## HfNbCN (#109)
r2SCAN+SOC results
density of states N(E) averaged over approximately E_F ± 0.2 eV: 0.280 states/eV per atom

## NiAg8 (#139)
PBEsol results
density of states N(E) averaged over approximately E_F ± 0.2 eV: 0.335 states/eV per atom
modulus of rigidity (Hill average): 38.67 GPa
isotropic Young's modulus in the Voigt–Reuss–Hill (VRH) scheme: 105.3 GPa
elastic stiffness coefficient c11: 186.0 GPa
elastic stiffness coefficient c12: 78.67 GPa
elastic stiffness coefficient c13: 115.1 GPa

## PdAu2AgIn (#156), on the lattice of CoAu2AgIn
PBEsol+SOC results
density of states N(E) averaged over approximately E_F ± 0.2 eV: 0.346 states/eV per atom

## GaB4P4Sb (#44)
LDA results
density of states N(E) averaged over approximately E_F ± 0.2 eV: 0.041 states/eV per atom

## Ti6GaN (#148)
HSE06 results
density of states N(E) averaged over approximately E_F ± 0.2 eV: 0.540 states/eV per atom

## Ti2HfSb (#123)
HSE06 results
density of states N(E) averaged over approximately E_F ± 0.2 eV: 0.678 states/eV per atom
avg. Fermi velocity v_F: 3.415 10⁵ m/s

## IrSn2 (#225)
PBEsol results
density of states N(E) averaged over approximately E_F ± 0.2 eV: 0.441 states/eV per atom
avg. Fermi velocity v_F: 7.568 10⁵ m/s
ħω_p (directional average): 5.962 eV
ρ × λ (directional average): 11.43 10⁻¹⁶ Ω m²

## In3SbSe2 (#139), +0.8% uniaxial strain along [110]
r2SCAN-L results
density of states N(E) averaged over approximately E_F ± 0.2 eV: 0.319 states/eV per atom
strain energy per atom: 0.236 meV/atom
axial stress under uniaxial loading (tensile positive): 0.523 GPa

## IrGa2 (#225)
N12-SX results
density of states N(E) averaged over approximately E_F ± 0.2 eV: 0.354 states/eV per atom
avg. Fermi velocity v_F: 10.82 10⁵ m/s

## CoInSi (#11)
vdW-DF3-opt2 results
density of states N(E) averaged over approximately E_F ± 0.2 eV: 0.531 states/eV per atom

## ordered TiTa0.5Nb1.5 (#156), on the lattice of Ti2TaW3
HSE06 results
density of states N(E) averaged over approximately E_F ± 0.2 eV: 1.044 states/eV per atom

## Hf3Sn (Pm-3n)
MS2 results
density of states N(E) averaged over approximately E_F ± 0.2 eV: 1.220 states/eV per atom

## YCu5Te (#123)
vdW-DF3-opt2 results
density of states N(E) averaged over approximately E_F ± 0.2 eV: 0.461 states/eV per atom

## NbMo5PtAg (#25)
HSE06 results
density of states N(E) averaged over approximately E_F ± 0.2 eV: 0.750 states/eV per atom

## Pt5InGa (P4/mmm)
r2SCAN results
density of states N(E) averaged over approximately E_F ± 0.2 eV: 0.641 states/eV per atom

## TiTa2C2 (#71)
LDA results
density of states N(E) averaged over approximately E_F ± 0.2 eV: 0.477 states/eV per atom

## Rb2InBi (#63)
SG4 results
density of states N(E) averaged over approximately E_F ± 0.2 eV: 0.762 states/eV per atom

## Zr2P2O (#12)
vdW-DF-cx results
remark: doubtful: the result may owe much to the strain of another method's geometry
density of states N(E) averaged over approximately E_F ± 0.2 eV: 0.179 states/eV per atom

## AsTe2 (C2/m)
r2SCAN+D4 results
density of states N(E) averaged over approximately E_F ± 0.2 eV: 0.357 states/eV per atom

## Cu2Ag2Al (#139)
r2SCAN results
density of states N(E) averaged over approximately E_F ± 0.2 eV: 0.241 states/eV per atom
ħω_p (directional average): 7.317 eV
ħω_p,ab: 7.482 eV
free-carrier plasma energy in the c direction: 6.975 eV
ρ × λ (directional average): 10.52 10⁻¹⁶ Ω m²
basal-plane resistivity scaling figure of merit (ρ_0λ): 9.654 10⁻¹⁶ Ω m²

## NiTeSe (Pmn21)
SG4 results
density of states N(E) averaged over approximately E_F ± 0.2 eV: 0.540 states/eV per atom

## YScAuAg (P4mm)
TPSS results
density of states N(E) averaged over approximately E_F ± 0.2 eV: 0.766 states/eV per atom
avg. Fermi velocity v_F: 4.186 10⁵ m/s

## BaCuAl2 (#166)
r2SCAN results
density of states N(E) averaged over approximately E_F ± 0.2 eV: 0.720 states/eV per atom
avg. Fermi velocity v_F: 4.465 10⁵ m/s
ħω_p (directional average): 4.720 eV
ρ × λ (directional average): 13.54 10⁻¹⁶ Ω m²
basal-plane resistivity scaling figure of merit (ρ_0λ): 12.13 10⁻¹⁶ Ω m²
product of resistivity and electron mean free path along the c direction: 17.63 10⁻¹⁶ Ω m²

## TiVCo2As2 (P-4m2)
r2SCAN results
density of states N(E) averaged over approximately E_F ± 0.2 eV: 0.406 states/eV per atom
spin polarization ratio near the Fermi energy: 93.61 %
maximum spin magnetic moment on a single atom: 1.337 μ_B

## MoNi (#51), +4.5% shear strain between [001] and [100]
LDA results
density of states N(E) averaged over approximately E_F ± 0.2 eV: 0.903 states/eV per atom
avg. Fermi velocity v_F: 3.230 10⁵ m/s

## LaPd2Si (#166), on the lattice of LaPd2Ga
HSE06 results
density of states N(E) averaged over approximately E_F ± 0.2 eV: 0.522 states/eV per atom
avg. Fermi velocity v_F: 5.787 10⁵ m/s

## CoPd2Ni (P4/mmm)
MS0 results
remark: doubtful: the cell isn't fully relaxed
density of states N(E) averaged over approximately E_F ± 0.2 eV: 1.349 states/eV per atom
avg. Fermi velocity v_F: 2.577 10⁵ m/s
spin polarization ratio near the Fermi energy: -81.10 %
maximum spin magnetic moment on a single atom: 2.217 μ_B

## Ti2AlN MAX phase, -1% uniaxial strain along [1-100]
PBEsol results
density of states N(E) averaged over approximately E_F ± 0.2 eV: 0.459 states/eV per atom
strain energy per atom: 1.235 meV/atom
axial stress under uniaxial loading (tensile positive): -3.009 GPa

## Ru4Al3Ge (#123)
PBEsol results
density of states N(E) averaged over approximately E_F ± 0.2 eV: 0.706 states/eV per atom
modulus of rigidity (Hill average): 102.6 GPa
isotropic Young's modulus in the Voigt–Reuss–Hill (VRH) scheme: 267.2 GPa
elastic stiffness coefficient c11: 364.4 GPa
elastic stiffness coefficient c12: 160.4 GPa
elastic stiffness coefficient c13: 152.9 GPa

## Zr4AgGa (#97), -2.4% uniaxial strain along [100], other dimensions held
PBEsol results
density of states N(E) averaged over approximately E_F ± 0.2 eV: 1.076 states/eV per atom
strain energy per atom: 6.050 meV/atom
axial stress under uniaxial loading (tensile positive): -4.066 GPa

## CoPd3 (#123), -1% biaxial strain in the (001) plane
PBEsol results
density of states N(E) averaged over approximately E_F ± 0.2 eV: 1.002 states/eV per atom
spin polarization ratio near the Fermi energy: -50.90 %
maximum spin magnetic moment on a single atom: 2.039 μ_B
strain energy per atom: 1.733 meV/atom
avg. in-plane stress (+ = tension): -2.244 GPa
experiment: unstrained CoPd3 (phase not stated): ordered moment 1.92 μB (for Co, neutron diffraction)

## MoRu3Al2 (#65)
PBEsol results
density of states N(E) averaged over approximately E_F ± 0.2 eV: 0.360 states/eV per atom
modulus of rigidity (Hill average): 118.6 GPa
isotropic Young's modulus in the Voigt–Reuss–Hill (VRH) scheme: 307.0 GPa
ħω_p (directional average): 3.868 eV
ρ × λ (directional average): 15.97 10⁻¹⁶ Ω m²
polycrystalline Poisson's ratio ν (Hill average): 0.294